First-principles data

## wurtzite AlN (P63mc), Ga on Al's site next to a vacancy of Al, charge -2, spin 1/2, about Cs symmetry, nucleus: N with 2 Al at 1.86 Å and 1 Ga at 1.92 Å, with the most spin
HSE06 results
a_iso(¹⁴N): 33.3 MHz
dipolar hyperfine coupling T of ¹⁴N (A∥ = A_iso + 2T): 37.4 MHz
e²Qq/h (¹⁴N): 4.97 MHz
asymmetry parameter η: 0.29
spin density integrated over the atom's Voronoi cell: 0.820 electrons
integrated s spin density inside the atomic PAW sphere: 0.022 electrons

## gallium nitride (GaN), Ca dopant on a Ga site, charge +1, spin 1, about Cs symmetry, nucleus: N with 4 Ga at 1.93 to 1.96 Å, 2.91 Å from the atom with the most spin, mean of 2 alike
PBEsol on HSE06 geometries results
a_iso(¹⁴N): 0.78 MHz
dipolar hyperfine coupling T of ¹⁴N (A∥ = A_iso + 2T): 1.30 MHz
e²Qq/h (¹⁴N): 0.31 MHz
spin density integrated over the atom's Voronoi cell: 0.058 electrons

## h-boron nitride, C dopant on a B site complexed with a C dopant on a N site, at the measured lattice, charge +1, spin 1/2, about C2v symmetry, nucleus: N with 3 B at 1.43 to 1.46 Å, 2.57 Å from the atom with the most spin, mean of 2 alike
DD-PBE0 on HSE06 geometries results
a_iso(¹⁴N): 0.84 MHz
dipolar hyperfine coupling T of ¹⁴N (A∥ = A_iso + 2T): 1.43 MHz
e²Qq/h (¹⁴N): -0.18 MHz
spin density integrated over the atom's Voronoi cell: 0.027 electrons